| compound | case | functional | remark | log10(k_f/s⁻¹) at 200 °C | log10(k_f/s⁻¹) at 300 °C | log10(k_f/s⁻¹) at 400 °C |
|---|---|---|---|---|---|---|
| MoO₂Cl₂(a) → MoOCl₂(a) + O(a) on the Mo(321) surface with a preadsorbed hydrogen density of 10.8 atoms/nm² | slab area 1.11 × 10⁻¹⁴ cm² per cell | harmonic transition-state theory on RPBE//rev-vdW-DF2 | a pose with a barely broken bond is lower; an adsorbed state may be short-lived; it may split as it lands; the layer rearranges into a higher form than its reference, and a lower one may exist; may be too fast, as any rise to the separated fragments isn't counted | 9.6 | 10.3 | 10.7 |